Cu2CdGeTe2Se2 (space group C2); GW (G₀W₀@HSE06); calculated minimum direct energy gap: 1.00 eV; calculated energy gap including spin-orbit interaction: 0.95 eV; calculated smallest same-k valence-to-conduction gap with SOC: 0.95 eV
tetragonal Eu1 Mn1 O4 Sr1 (space group I4mm); r²SCAN+U; asymmetry parameter η of the Sr EFG tensor: 0.00; asymmetry parameter η of the Mn EFG tensor: 0.00
tetragonal Al1 Ir2 Sb1 Ta2 (space group I-42d); r2SCAN; electric field gradient Vzz at Ir: -16.5 ×10²¹ V/m²; asymmetry parameter η of the Ir EFG tensor: 0.82
rhombohedral Bi3 Fe2 (space group R-3c); r²SCAN + SOC; mL(Bi) with spins along the c direction: 0.006 Bohr magnetons; μ_orb of Bi (spins ∥ a): 0.009 Bohr magnetons
trigonal Ga2 Mg2 S5 (space group P-3m1); r²SCAN + SOC; intrinsic Seebeck coefficient at 900 K with DOS scattering: -996 uV/K
monoclinic Cr1 Hf1 Se4 (space group P2/m); r²SCAN + SOC; orbital moment μL of Cr for b-axis magnetisation: -0.004 Bohr magnetons; orbital magnetic moment of chromium with spins along [3 0 −4]: -0.002 Bohr magnetons
monoclinic Co2 Ir1 Ni1 Se8 (space group P2/m); r2SCAN; asymmetry parameter η of the Ni EFG tensor: 0.07
orthorhombic Mn1 Pd2 (space group Pnma); r²SCAN + SOC; magnetocrystalline anisotropy energy per unit volume: 0.32 MJ/m³; magnetic anisotropy energy (MAE): 0.090 meV per magnetic atom
cubic Ga1 Ni2 V1 (space group Fm-3m); r²SCAN0; E_f: -0.47 eV atom⁻¹
monoclinic Ca1 Mn5 O7 (space group P2_1/m); r²SCAN+U; total magnetic moment per atom: 0.00 μB per atom
Pnma SrCaSi (001) on P4/nmm PbClF (001); r²SCAN+rVV10 with HSE06 band edges (remark: this method missed its lab check); conduction-band edge of SrCaSi above that of PbClF: 0.02 eV
monoclinic Ba2 Ni1 (space group C2/m); r²SCAN+rVV10; per-atom electron population of the occupied Ba(5p) states: 6.0; band center ε_5p − EF of occupied Ba states: -14.35 eV; per-atom electron population of the occupied Ni(3d) states: 9.1; band center ε_3d − EF of occupied Ni states: -1.73 eV